Calculated properties

Sn2Si5C (I-4) by DFT (LDA) → harmonic mean of the directional hole effective masses 0.273 m_0